DFT-r2SCAN gives tetragonal LaNiRuSi<sub>2</sub>(101) in No. 119 (outermost layer Ni, subsurface Si) a work function φ of 4.97 eV.
DFT-r2SCAN gives orthorhombic C<sub>2</sub>CoLu(100) in No. 38 (outermost layer half a layer of Lu, subsurface CoC<sub>2</sub>) a work function φ of 2.28 eV.
DFT-r2SCAN gives monoclinic BiPbPd<sub>2</sub>(110) in No. 8 (outermost layer Pd, subsurface Pb) a work function φ of 4.15 eV.
DFT-r2SCAN gives the (0001) surface of Ba6Pd2Ag in P-31m (ending in half a plane of Ag over 3 Ba) a work function φ of 2.71 eV.
DFT-r2SCAN predicts that the (112) surface of Fe7Co in C2/m (ending in Fe7Co over Fe7Co) has a work function φ of 4.90 eV.
DFT-r2SCAN predicts that monoclinic CoIr<sub>3</sub>(001) in No. 12 (outermost layer Ir, subsurface Ir and Ir) has a work function φ of 5.14 eV.
DFT-r2SCAN predicts that tetragonal Cr<sub>5</sub>Ge<sub>3</sub>(110) in No. 140 (outermost layer Cr<sub>2</sub>Ge, subsurface 2 Cr) has a work function φ of 4.46 eV.
DFT-r2SCAN gives the (001) surface of NiCu2Zn5 in I4/mmm (ending in 2 Zn over 2 Cu) a work function φ of 4.15 eV.
DFT-r2SCAN predicts that triclinic Al<sub>3</sub>Ca<sub>8</sub>(001) in No. 2 (outermost layer half a layer of Ca, subsurface Ca) has a work function φ of 2.39 eV.
DFT-r2SCAN gives the (10-14) surface of Ba4Al3Ge5 in P-6m2 (ending in Al2Ge2 over 4 Ba) a work function φ of 3.22 eV.
DFT-r2SCAN predicts that hexagonal FeSb<sub>2</sub>Sc<sub>6</sub>(11-20) in No. 189 (outermost layer Sc, subsurface 2 Sc) has a work function φ of 3.14 eV.
DFT-r2SCAN predicts that the (103) surface of SrAu4Al8Si in P4mm (ending in Al over Al and Si) has a work function φ of 4.14 eV.
DFT-r2SCAN predicts that the (0001) surface of Ba2IrO6 in P63mc (ending in Ba over 3 O) has a work function φ of 4.61 eV.
DFT-r2SCAN predicts that the (001) surface of Hf2CuAu in P4mm (ending in Cu over Hf) has a work function φ of 4.59 eV.
DFT-r2SCAN predicts that cubic AlRhRuZr(111) in No. 216 (outermost layer half a layer of Rh, subsurface Zr) has a work function φ of 3.53 eV.
DFT-r2SCAN predicts that tetragonal Hf<sub>2</sub>InPt<sub>2</sub>Sb(112) in No. 122 (outermost layer InSb, subsurface 2 Pt) has a work function φ of 4.53 eV.
DFT-r2SCAN predicts that tetragonal La<sub>5</sub>Si<sub>3</sub>(101) in No. 140 (outermost layer La, subsurface Si and La) has a work function φ of 2.46 eV.
DFT-r2SCAN predicts that the (102) surface of EuIrAl4Si2 in P4/mmm (ending in Al over Si) has a work function φ of 4.32 eV.
DFT-r2SCAN gives rhombohedral NOZr<sub>6</sub>(0001) in No. 155 (outermost layer 3 Zr, subsurface O, 3 Zr and N) a work function φ of 4.30 eV.
DFT-r2SCAN predicts that orthorhombic AlPt<sub>2</sub>(100) in No. 62 (outermost layer Pt, subsurface Pt and Al) has a work function φ of 4.69 eV.
DFT-r2SCAN gives tetragonal In<sub>5</sub>Sr<sub>4</sub>Y(001) in No. 123 (outermost layer In, subsurface Y) a work function φ of 4.24 eV.
DFT-r2SCAN predicts that the (011) surface of Ca2MgNi2 in Immm (ending in CaNi over CaNi) has a work function φ of 2.95 eV.
DFT-r2SCAN predicts that the (211) surface of Co4SnSb12 in Im-3 (ending in 2 Sb over Sb) has a work function φ of 4.66 eV.
r²SCAN+rVV10 gives the (110) surface of Ba7Al4Sb9 in Pmmn (ending in half a plane of Sb over Ba) a work function φ of 4.14 eV.